Calculated properties

Crystal  Symmetry  Functional  ΔE relative to the Pm ordered structure (62% unlike pairs) [meV/atom]
InGaAl2P4  P1  DFT (PBEsol)  -0.374